Calculated properties

* rock-salt ZnS (Fm-3m): TPSS calculated E_gap 0.0 eV [measured: ZnS (β, F-43m): band gap = 3.6 eV (0 K)]
* Zn2SnGeN4 (Pmn21), +2.25% biaxial strain in the (010) plane: PBEsol atomic volume 13 Å³/atom
* Fe-Ni compound Fe₃Ni₅ (P4/mmm): EAM (force field) (remark: without LO-TO splitting) highest optical phonon frequency at Γ 308 cm-1
* RbIBr₂ (R3̄m), -1.2% uniaxial strain along [0001]: MS1 atomic volume 56 Å³/atom